DFT results

Crystal  Space group  System  Theory  Ag magnetic moment [μB]  Defect relaxation volume [Å^3]  Shortest silver-titanium distance [Å]
titanium (Ti)  P6₃/mmc  added Ag atom, kick-out configuration on an Ti site  DFT-r2SCAN  0  16.2  2.83